First-principles data

| Compound | System | Functional | Remark | O 1s binding energy (referenced to the vacuum level of the adsorbate-free surface, calibrated to one measured line) [eV] | O 1s BE shift from the substrate signal [eV] |
|---|---|---|---|---|---|
| α-quartz SiO2(0001) with 9.7 geminal silanols per nm² | surface O atom (bonded to H and Si, and to Hf of the adsorbate; donating an H bond to O; 0.2 Å above the adsorbate-free surface's top heavy atom) beside intact adsorbed HfI4, coverage 0.70 per nm² | HSE06 ΔSCF on r2SCAN+rVV10 geometries | its lab check passed, but had no case like this | 538.82 | 0.84 |